Calculated properties

ωB97M-V/SMD//B3LYP-D4 with no outer waters run on aqueous [V(NH3)(OH)(H2O)4]²⁺, octahedral, triplet finished: Wiberg index of the vanadium–ammine bond = 0.41, WBI(V–OH) = 0.92, minimum V–water Wiberg bond order = 0.26, max Wiberg BO for V–aqua bonds = 0.31